First-principles data

With HSE06 on r2SCAN+rVV10 geometries, we obtain for monoclinic (P21/c) HfO2 with Sn on 6.25% of the cation sites and uncompensated vacancies on 3.12% of the O sites (stress-free, one quasi-random Hf30Sn2O62 cell) (remark: not checked against measurements) an energy relative to the polar orthorhombic Pca2_1 phase of -47.0 meV per formula unit.

With LDA, we obtain for vacancy-compensated Ga-doped Hf0.5Zr0.5O2 (monoclinic, P21/c) with 12.5% Ga on cation sites and 3.12% vacancies on O sites (zero pressure, one Hf14Zr14Ga4O62 SQS) (remark: not checked against measurements) an energy relative to the polar orthorhombic Pca2_1 phase of -40.6 meV per formula unit.

With r2SCAN+rVV10, we obtain for non-polar orthorhombic (Pbcn) HfO2 with Co on 9.38% of the cation sites and compensating vacancies on 4.69% of the O sites (stress-free, one quasi-random Hf29Co3O61 cell) (remark: not checked against measurements) an energy relative to the polar orthorhombic Pca2_1 phase of 124.9 meV per formula unit.

With PBEsol, we obtain for t-phase ZrO2 (P42/nmc) with 12.5 cation % Ce filled layer by layer into adjacent cation planes stacked along [100] of the polar phase (Zr28Ce4O64 cell at its equilibrium lattice parameters) (remark: the same calculation in r2SCAN+rVV10 missed its lab check) an energy relative to the polar orthorhombic Pca2_1 phase of 5.9 meV per formula unit.

Calculations on antipolar Pbca HfO2 co-doped with 6.25% La and 3.12% Ce on the cation sublattice and charge-compensated by 1.56% vacancies on the O sublattice (zero pressure, one Hf29La2CeO63 SQS) with HSE06 on r2SCAN+rVV10 geometries (remark: not checked against measurements) yield an energy relative to the polar orthorhombic Pca2_1 phase of -5.5 meV per formula unit.

Calculations on Pbca-phase Hf0.5Zr0.5O2:Sc (Sc on 6.25% of cation sites) with compensating vacancies on 1.56% and further uncompensated vacancies on 1.56% of O sites (zero pressure, one Hf15Zr15Sc2O62 SQS) with HSE06 on r2SCAN+rVV10 geometries (remark: not checked against measurements) yield an energy relative to the polar orthorhombic Pca2_1 phase of -8.0 meV per formula unit.

With LDA, we obtain for Nd-doped antipolar orthorhombic Pbca Hf0.5Zr0.5O2 with 12.5% Nd on the cation sites and 3.12% charge-compensating O vacancies on the O sites (zero pressure, one Hf14Zr14Nd4O62 SQS) (remark: not checked against measurements) an energy relative to the polar orthorhombic Pca2_1 phase of -2.7 meV per formula unit.

With r2SCAN, we obtain for the antipolar Pbca polymorph of ZrO2 with germanium on 6.25% of the metal sites (each cation plane normal to the polar phase's b axis filled before the adjacent one is started) (Zr30Ge2O64 cell at its equilibrium lattice parameters) (remark: not checked against measurements) an energy relative to the polar orthorhombic Pca2_1 phase of 19.8 meV per formula unit.